DFT results

rev-vdW-DF2//r²SCAN+rVV10 gives the reaction Ru(EtCp)2 → C14H17Ru* + H* (by C-H scission; Ru(EtCp)2 = bis(ethylcyclopentadienyl)ruthenium) at a full inhibitor layer of phenol (bound by phenol → C6H5O* + ½ H2; 2.5 per nm²) on bare Ru(0001) slab (surface cell area 1.57 nm²) (remark: not checked against measurements; the inhibitors move aside, over an unknown barrier) a transition-state energy relative to the separated reactants of 1.80 eV, an Ea from the adsorbed state of 2.63 eV, a transition-state destabilization by the inhibitor (positive if raised), inhibited minus uninhibited surface at their respective best sites of 3.64 eV and a reaction energy before product desorption, relative to the separated reactants of 1.05 eV.
r²SCAN+rVV10 predicts that the reaction O-[C4H12NSi]* + MoCl5 → O-MoCl4* + [C4H12NSi]Cl at a full inhibitor layer of bis(dimethylamino)dimethylsilane (bound by SiMe2(NMe2)2 + H* → SiC4H12N* + C2H7N; 1.7 per nm²), less one molecule per cell, on amorphous HfO2 with 6.7 OH per 100 Å² of surface (surface cell area 1.19 nm²) (remark: not checked against measurements; one patch of a glass that a learned potential made) has a transition-state energy relative to the separated reactants of -0.18 eV, a reaction energy before product desorption, relative to the separated reactants of -0.91 eV and a reaction energy between isolated reactants and isolated products of -0.78 eV.
ωB97M-V//r²SCAN+rVV10 gives the reaction AlHMe2 → AlC2H6* + H* (AlHMe2 = hydridodimethylaluminium) at a full inhibitor layer of (dimethylamino)trimethylsilane (bound by SiMe3(NMe2) + H* → SiC3H9* + C2H7N; 2.8 per nm²), less one molecule per cell, on amorphous SiO2 with 4.1 OH per 100 Å² of surface (surface cell area 1.45 nm²) (remark: not checked against measurements; one patch of a glass that a learned potential made; the slab has a lower form) a transition-state energy relative to the separated reactants of -0.20 eV, an Ea from the adsorbed state of 0.78 eV, a transition-state destabilization by the inhibitor (positive if raised), inhibited minus uninhibited surface at their respective best sites of -0.03 eV and a reaction energy before product desorption, relative to the separated reactants of -1.38 eV.
rev-vdW-DF2//r²SCAN+rVV10 predicts that the reaction [C4H9S]* + Mo(CO)6 → [C4H9S]Mo(CO)5* + CO at a full inhibitor layer of butanethiol (bound by BuSH → C4H9S* + ½ H2; 5.6 per nm²) on clean TiN(100) (surface cell area 1.78 nm²) (remark: not checked against measurements; from a constrained structure, not a true saddle; the reference layer relaxed to a lower form) has a transition-state energy relative to the separated reactants of 5.18 eV.
optB88-vdW//r²SCAN+rVV10 predicts that the reaction [C6H5FN]* + MoCl5 → Cl* + [C6H5FN]MoCl4 at a full inhibitor layer of FC6H4NH2 (bound by FC6H4NH2 + OH* → C6H5NF* + H2O; 3.6 per nm²), less one molecule per cell, on amorphous Al2O3 with 7.2 OH per 100 Å² of surface (surface cell area 1.11 nm²) (remark: not checked against measurements; from a constrained structure, not a true saddle; one patch of a glass that a learned potential made; the products lie above the transition state; the slab has a lower form) has a transition-state energy relative to the separated reactants of -0.20 eV.
r²SCAN+rVV10 gives the reaction Ru(EtCp)2 → Ru(EtCp)* + EtCp* (Ru(EtCp)2 = bis(ethylcyclopentadienyl)ruthenium) at a full inhibitor layer of butanethiol (bound by BuSH → C4H9S* + ½ H2; 6.1 per nm²), less one molecule per cell, on bare W(110) slab (surface cell area 1.48 nm²) (remark: not checked against measurements; a structure isn't fully relaxed; from a constrained structure, not a true saddle; the reference layer relaxed to a lower form) a transition-state energy relative to the separated reactants of 4.35 eV, an Ea from the adsorbed state of 4.94 eV and a transition-state destabilization by the inhibitor (positive if raised), inhibited minus uninhibited surface at their respective best sites of 7.77 eV.
rev-vdW-DF2//r²SCAN+rVV10 gives the reaction Ru(tmm)(CO)3 → Ru(CO)3* + tmm* (Ru(tmm)(CO)3 = tricarbonyl(trimethylenemethane)ruthenium) at a full inhibitor layer of isopropanol (bound by iPrOH → C3H7O* + ½ H2; 3.4 per nm²), less one molecule per cell, on bare Cu(111) (1.48 nm² cell) (remark: not checked against measurements; from a constrained structure, not a true saddle; the inhibitors move aside, over an unknown barrier; the top may be a constrained point on the way into the layer) a transition-state energy relative to the separated reactants of 0.11 eV and a transition-state destabilization by the inhibitor (positive if raised), inhibited minus uninhibited surface at their respective best sites of 0.11 eV.
optB88-vdW//r²SCAN+rVV10 predicts that the reaction MoO2Cl2 → MoO2Cl* + Cl* at a full inhibitor layer of (dimethylamino)trimethylsilane (bound by SiMe3(NMe2) + H* → SiC3H9* + C2H7N; 2.8 per nm²), less one molecule per cell, on hydroxylated wurtzite ZnO(0001) (5.6 bridging OH/nm²) (surface cell area 1.44 nm²) (remark: not checked against measurements; the polar slab has an unscreened field) has a transition-state energy relative to the separated reactants of -1.80 eV, an Ea from the adsorbed state of 0.44 eV, a transition-state destabilization by the inhibitor (positive if raised), inhibited minus uninhibited surface at their respective best sites of 1.33 eV and a reaction energy before product desorption, relative to the separated reactants of -2.51 eV.